Crystal  Space group  Functional  Remark  Electron effective mass m* [m_e]
orthorhombic Zn$_{2}$Cl$_{3}$Br  Pmm2  HSE06+D3(BJ)  -  0.35
rhombohedral B$_{2}$Ga$_{2}$Al$_{3}$As$_{7}$  R3m  PBEsol  doubtful: the gap is so narrow that the bands may be inverted  0.09